First-principles data

compound; space group; system; theory; remark; result
Cs3RbPd2Te4; No. 5; -; vdW-DF3-opt2; -; E_f -0.82 eV per atom
BeMg2O3; Imm2; -; HISS; -; theoretical VBM–CBM gap 6.90 eV
B2GaAl2N5; No. 119; -; PBEsol; -; mean atomic volume 8.6 Å3/atom
SrAg2Al3; No. 191; -; HSE06; -; mean atomic volume 20.4 Å3/atom
Ca2MgS3; P-3m1; -; PBEsol; -; "reciprocal of the direction-averaged inverse hole effective mass 0.502 m₀; Voigt–Reuss–Hill shear modulus 42.50 GPa; isotropic Young's modulus in the Voigt–Reuss–Hill (VRH) scheme 105.1 GPa; elastic modulus C11 119.1 GPa; elastic modulus C12 38.43 GPa"
ordered Ge0.75Si0.25; No. 115; at 2 GPa; r2SCAN; -; "cell parameter a 3.935 Å; lattice constant c 5.555 Å; calculated density 4.748 g/cc; mean distance to the closest neighbouring atom 2.399 Å; shortest bond length from Ge to its first coordination sphere 2.390 Å; longest Ge–neighbour distance in the first coordination sphere 2.427 Å"
YGa4AlAs6; No. 156; -; PBEsol; -; theoretical VBM–CBM gap 0.52 eV
BaAuZn2; No. 166; -; HSE06; -; Θ_D (elastic) 159.3 K
ZrNbAlC; P-3m1; -; r²SCAN+D3(BJ)-ATM; -; mean atomic volume 15.8 Å3/atom
Ca2YS3; No. 164; -; PET-OMat-S (machine-learned potential); -; lowest zone-center optical phonon frequency (negative if imaginary) 115.3 1/cm
LiNCO; No. 63; -; rVV10; without LO-TO splitting; maximum zone-center phonon frequency (no LO-TO splitting) 2183 1/cm
zinc blende LaN; -; -; PBEsol; without LO-TO splitting; maximum zone-center phonon frequency (no LO-TO splitting) 343 1/cm